Simulation summary

## rhombohedral Sc$_2$CBr (R-3m), partner: Mg(0001), face: (0 1 2)
PBEsol results
interfacial work of adhesion W$_a$ to (0001)-oriented magnesium, computed with the PBEsol functional: 0.96 J/m2
wetting ratio with the magnesium (0001) surface calculated using the PBEsol functional: 0.76
interface energy with Mg(0001) (PBEsol): 1.09 J/m2